Compound  System  Functional  Remark  Total ionization cross section at an incident electron energy of 10 eV [Å²]  Total ionization cross section at an incident electron energy of 12 eV [Å²]  Total ionization cross section at an incident electron energy of 15 eV [Å²]  Total ionization cross section at an incident electron energy of 20 eV [Å²]  Total ionization cross section at an incident electron energy of 30 eV [Å²]  Total ionization cross section at an incident electron energy of 50 eV [Å²]
gaseous SH(NEt2)  name: (diethylamido)hydridosulfur  binary-encounter-Bethe (BEB) theory on Hartree-Fock orbitals with an ωB97M-V threshold  not checked against measurements  0.240  0.862  2.31  5.88  11.2  15.7
gaseous SeH(OtBu)  name: (tert-butoxo)hydridoselenium  binary-encounter-Bethe (BEB) theory on Hartree-Fock orbitals with an ωB97M-V threshold  not checked against measurements  0.269  0.753  2.04  5.46  10.6  15.0
gaseous Ni(CO)3  name: tricarbonylnickel  binary-encounter-Bethe (BEB) theory on Hartree-Fock orbitals with an ωB97M-V threshold  not checked against measurements; its ionization threshold is unsure; Hartree-Fock's electronic state may differ from DFT's  0.219  0.477  0.993  2.25  5.45  8.88
gaseous VCl3(SH)  name: trichloro(sulfanyl)vanadium  binary-encounter-Bethe (BEB) theory on Hartree-Fock orbitals with an ωB97M-V threshold  not checked against measurements; its ionization threshold is unsure; Hartree-Fock's electronic state may differ from DFT's  0.0489  0.275  1.54  5.35  10.3  14.4
gaseous Pd(OAc)  name: (acetato)palladium  binary-encounter-Bethe (BEB) theory on Hartree-Fock orbitals with an ωB97M-V threshold  not checked against measurements; its ionization threshold is unsure; Hartree-Fock's electronic state may differ from DFT's  0.0773  0.356  1.43  3.91  7.78  11.3
gaseous SeBr3  name: selenium tribromide  binary-encounter-Bethe (BEB) theory on Hartree-Fock orbitals with an ωB97M-V threshold  not checked against measurements  0.110  0.696  3.09  7.20  11.9  15.2
gaseous BiO  name: bismuth monoxide  binary-encounter-Bethe (BEB) theory on Hartree-Fock orbitals with an ωB97M-V threshold  not checked against measurements  0.437  1.02  1.89  3.13  4.70  5.69
gaseous BMe2(NEt2)  name: (diethylamino)dimethylborane  binary-encounter-Bethe (BEB) theory on Hartree-Fock orbitals with an ωB97M-V threshold  not checked against measurements  0.198  0.547  1.91  6.41  13.2  19.0